Calculated properties

HLE17 gives monoclinic manganese mercury chloride (MnHgCl₂) (C2/m, no. 12) a magnetic moment per atom of 0.00 μ_B/atom. r²SCAN predicts that double perovskite GeLa₂MgO₆ has a V/N of 11.7 Å3/atom.